Calculated properties

At the MACE-MPA-0+D3(BJ) (machine-learned potential) level, the (110) face of ZnSe (6.1-Å-thick slab) shows a surface energy γ of 0.57 J m⁻². As measured, it has a surface energy of 0.6 J/m² ((110) face, fracture energy, fracture experiments). At the PET-OMat-S (machine-learned potential) level, the (010) surface of TaNb2CN2 (space group Imm2) (4.4 Å film) shows a surface energy γ of 1.10 J m⁻². According to DFT-LDA, the (111) face of Fe (space group Fm-3m, No. 225) (3.9-Å-thick slab) (remark: doubtful) has a surface energy γ of 3.23 J m⁻². Experiment gives Fe (phase not stated) a mean surface energy of 2.1 J/m² (generally measured just below melting point). At the r2SCAN meta-GGA level, the (010) face of SnGeTe2 (space group Cm, No. 8) (4.3-Å-thick slab) (remark: doubtful: it includes the strain energy of another functional's geometry) shows a surface energy γ of 0.17 J m⁻². At the DFT (PBEsol) level, the (010) surface of Ga2AlN3 (space group Imm2) (18.9 Å film) shows a surface energy γ of 1.95 J m⁻². At the PET-OMat-S (machine-learned potential) level, the (010) surface of GeSiO4 (space group Pmn21) (8.7 Å film) shows a surface energy γ of 0.68 J m⁻². According to PBE+D3(BJ), the (001) face of Rb5H4Cl (space group I4/mmm, No. 139) (9.3-Å-thick slab) (remark: doubtful: it includes the strain energy of another functional's geometry) has a surface energy γ of 0.16 J m⁻². At the DFT (PBE) level, the (101) face of MoN (space group I4/mmm, No. 139) (8.3-Å-thick slab) shows a surface energy γ of 1.89 J m⁻². At the PET-OMat-S (machine-learned potential) level, the (110) face of NiCoGeSi (space group P4mm, No. 99) (8.9-Å-thick slab) shows a surface energy γ of 0.95 J m⁻². At the DFT (PBEsol) level, the (110) face of MoWSi4 (space group P4/mmm, No. 123) (6.8-Å-thick slab) shows a surface energy γ of 2.48 J m⁻². According to DFT-LDA, the (11-20) face of PtFeMn (space group P3m1, No. 156) (6.4-Å-thick slab) (remark: doubtful) has a surface energy γ of 2.86 J m⁻². At the rigid-ion Morse (force field) level, the (010) face of TiCoLi2O4 (space group C2/m, No. 12) (7.4-Å-thick slab) shows a surface energy γ of 1.69 J m⁻². At the PET-OMat-S (machine-learned potential) level, the (100) surface of CoCu (space group C2/m) (8.1 Å film) shows a surface energy γ of 1.76 J m⁻². According to CHGNet 0.3.0 (machine-learned potential), the (100) face of t-HfO2 (7.1-Å-thick slab) has a surface energy γ of 0.76 J m⁻². At the DFT (PBE) level, the (100) face of Cu2LaSi2 (space group I4/mmm, No. 139) (8.2-Å-thick slab) (remark: doubtful: it includes the strain energy of another functional's geometry) shows a surface energy γ of 1.41 J m⁻². According to PET-OMat-S (machine-learned potential), the (100) face of Ru5Si3 (space group Pbam, No. 55) (7.8-Å-thick slab) has a surface energy γ of 2.41 J m⁻². According to MACE-MPA-0 (machine-learned potential), the (100) surface of Pb3STe2 (space group I4/mmm) (6.7 Å film) has a surface energy γ of 0.34 J m⁻². According to optB86b-vdW, the (110) surface of Nb (space group Im-3m) (11.5 Å film) has a surface energy γ of 2.42 J m⁻². Experiment gives Nb (Im-3m) a mean surface energy of 2.1 J/m² (high temperature, printed temperature unit doubtful). According to revPBE+D3(BJ), the (110) face of zinc-blende AlP (space group F-43m, No. 216) (15.5-Å-thick slab) (remark: doubtful: it includes the strain energy of another functional's geometry) has a surface energy γ of 1.32 J m⁻². At the DFT (PBEsol) level, the (100) face of AlLiBr4 (space group Cmmm, No. 65) (12.6-Å-thick slab) shows a surface energy γ of 0.47 J m⁻². At the PET-MAD-S 1.6 (machine-learned potential) level, the (110) face of L21 InCu2Lu (9.3-Å-thick slab) shows a surface energy γ of 1.41 J m⁻². At the r2SCAN meta-GGA level, the (010) surface of NbWMo (space group Fmm2) (6.8 Å film) shows a surface energy γ of 3.06 J m⁻². At the WC level, the (100) face of D0a Ni3Mo (4.2-Å-thick slab) (remark: doubtful: it includes the strain energy of another functional's geometry) shows a surface energy γ of 2.48 J m⁻². According to DFT-LDA, the (001) face of B27 TiSi (7.4-Å-thick slab) (remark: doubtful: it includes the strain energy of another functional's geometry) has a surface energy γ of 2.93 J m⁻². According to PET-MAD-S 1.6 (machine-learned potential), the (111) face of beta-W (5.5-Å-thick slab) has a surface energy γ of 3.85 J m⁻². In experiments on W (Im-3m), the mean surface energy is 2.8 J/m² (solid-vapor surface). At the rev-vdW-DF2 level, the (11-20) face of NbTaC (space group P3m1, No. 156) (4.7-Å-thick slab) (remark: doubtful: it includes the strain energy of another functional's geometry) shows a surface energy γ of 3.52 J m⁻². According to MACE-MPA-0 (machine-learned potential), the (001) face of Sn4Ni3 (space group C2/m, No. 12) (15.0-Å-thick slab) has a surface energy γ of 0.84 J m⁻². At the DFT (PBE) level, the (11-20) face of Mg2SSe (space group P3m1, No. 156) (6.2-Å-thick slab) shows a surface energy γ of 0.48 J m⁻². According to RPBE, the (110) face of full-Heusler SnCo2V (4.3-Å-thick slab) (remark: doubtful: it includes the strain energy of another functional's geometry) has a surface energy γ of 1.19 J m⁻². At the r2SCAN meta-GGA level, the (010) face of GaIn4As5 (space group Imm2, No. 44) (10.8-Å-thick slab) shows a surface energy γ of 0.59 J m⁻². At the Buckingham (force field) level, the (010) face of brookite (TiO2) (9.3-Å-thick slab) shows a surface energy γ of 2.17 J m⁻². In the lab, TiO2 (brookite, Pbca) shows a mean surface energy of 1 J/m² (calorimetry). At the PBE+D3 level, the (11-20) face of 2H-GaAs (10.0-Å-thick slab) (remark: doubtful: it includes the strain energy of another functional's geometry) shows a surface energy γ of 0.69 J m⁻². When GaAs (F-43m) is measured, the surface energy is 0.76 J/m² ((110) face, fracture surface energy).